DFT results

SnSi₂O₆ (#21)
functional: MACE-MPA-0 (machine-learned potential)
remark: doubtful: the cell and its end members may not have kept one structure
energy of mixing from SiO2 and SnO2 in the P6422 structure: 6.709 meV/atom